Calculated properties

| Crystal | Case | Method | Remark | Result |
|---|---|---|---|---|
| a-InGaZnO (In:Ga:Zn = 2:1:3) | O atom (bonded to 2 In, 1 Ga and 1 Zn; 3.03 Å from the defect) at interstitial H (charge -1; as H on metal; nearest metals In at 1.8 Å, In at 2.5 Å, In at 2.9 Å, In at 3.2 Å and Zn at 3.3 Å) | LAK on r2SCAN geometries | such values missed their lab check; a learned potential made the glass; usually not the lowest form at this charge | ¹⁷O C_Q 2.41 MHz |
| a-InZnO (In:Zn = 1:1) | O atom (bonded to 3 In and 1 Zn at 2.04 to 2.15 Å), defect-free, quenched sample 1 | DFT (r2SCAN) | such values missed their lab check; a learned potential made the glass | ¹⁷O C_Q 1.02 MHz; EFG asymmetry parameter η 0.79 |
| amorphous form of InGaZnO₄ | O atom (bonded to 4 Zn at 1.92 to 2.07 Å), defect-free, quenched sample 3 | DFT (r2SCAN) | such values missed their lab check; a learned potential made the glass | ¹⁷O C_Q -1.98 MHz; EFG asymmetry parameter η 0.50 |
| a-InGaZnO (In:Ga:Zn = 5:1:3) | O atom (bonded to 1 In and 3 Zn; 3.41 Å from the defect) at an O vacancy (charge 0; the missing O was bonded to 1 Ga and 2 Zn; nearest metals Ga at 1.6 Å, Zn at 1.7 Å, Zn at 1.7 Å, Zn at 3.0 Å and Zn at 3.2 Å) | HSE06 on r2SCAN geometries | such values missed their lab check; a learned potential made the glass | ¹⁷O C_Q -4.92 MHz |
| a-InGaO (In:Ga = 2:1) | O atom (bonded to 2 In and 1 Ga at 1.88 to 2.16 Å), defect-free, quenched sample 1 | LAK on r2SCAN geometries | such values missed their lab check; a learned potential made the glass | ¹⁷O C_Q 4.93 MHz |
| a-InGaO (In:Ga = 1:5) | O atom (bonded to 2 Ga; to 3 Ga without the defect; 3.54 Å from the defect) at interstitial H (charge +1; as a hydroxyl; nearest metals Ga at 2.3 Å, Ga at 2.4 Å, Ga at 2.5 Å, In at 3.1 Å and In at 3.2 Å) | DFT (r2SCAN) | such values missed their lab check; a learned potential made the glass | ¹⁷O C_Q -5.10 MHz; EFG asymmetry parameter η 0.57 |
| a-InZnO (In:Zn = 2:1) | O atom (bonded to 3 In and 1 Zn at 2.07 to 2.24 Å), defect-free, quenched sample 1 | HSE06 on r2SCAN geometries | such values missed their lab check; a learned potential made the glass | ¹⁷O C_Q -1.58 MHz |
| a-InGaZnO (In:Ga:Zn = 1:4:1) | O atom (bonded to 1 In, 1 Ga and 2 Zn at 1.84 to 2.17 Å), defect-free, quenched sample 1 | HSE06 on r2SCAN geometries | such values missed their lab check; a learned potential made the glass | ¹⁷O C_Q -3.38 MHz |
| amorphous In-Ga-Zn oxide (In:Ga:Zn = 2:1:2) | O atom (bonded to 3 In and 1 Ga; 3.97 Å from the defect) at interstitial H (charge +1; as a hydroxyl; nearest metals Ga at 2.4 Å, In at 2.4 Å, In at 2.7 Å, Zn at 2.8 Å and Zn at 3.0 Å) | DFT (r2SCAN) | such values missed their lab check; a learned potential made the glass | ¹⁷O C_Q -1.21 MHz; EFG asymmetry parameter η 0.56 |
| a-InGaZnO (In:Ga:Zn = 1:3:2) | O atom (bonded to 2 Ga and 1 Zn; 2.61 Å from the defect) at interstitial H (charge -1; as a hydroxyl; nearest metals Zn at 2.6 Å, In at 2.6 Å, In at 2.7 Å, Ga at 3.0 Å and Ga at 3.1 Å) | LAK on r2SCAN geometries | such values missed their lab check; a learned potential made the glass; metals trap two of the electrons, and in HSE06 such forms are almost never as stable as charge +1 | ¹⁷O C_Q 4.83 MHz |
| amorphous In-Ga-Zn oxide (In:Ga:Zn = 4:1:1) | O atom (bonded to 1 In and 2 Zn at 1.82 to 2.06 Å), defect-free, quenched sample 2 | DFT (r2SCAN) | such values missed their lab check; a learned potential made the glass | ¹⁷O C_Q 3.75 MHz; EFG asymmetry parameter η 0.50 |
| amorphous In-Ga-Zn oxide (In:Ga:Zn = 2:2:1) | O atom (bonded to 2 In and 1 Ga; 3.49 Å from the defect) at interstitial H (charge -1; as H on metal; nearest metals In at 1.7 Å, In at 3.1 Å, In at 3.2 Å, Ga at 3.4 Å and Ga at 3.5 Å) | DFT (r2SCAN) | such values missed their lab check; a learned potential made the glass; usually not the lowest form at this charge; includes a lasting rearrangement of the glass | ¹⁷O C_Q 5.48 MHz; EFG asymmetry parameter η 0.54 |